First-principles data

intermetallic Co4NiAl5 (P4/mmm, #123)
functional: PBEsol
bulk elastic modulus: 189 GPa

La4Ni3CO7 (C2), middle pair
functional: PBEsol
electronic density of states near the Fermi level (within about 0.4 eV): 0.374 states/eV per atom
spin polarization around the Fermi energy: -6.62 %
net μ_spin per cell: 0.928 Bohr magnetons
largest local spin magnetic moment μ_spin: 0.367 Bohr magnetons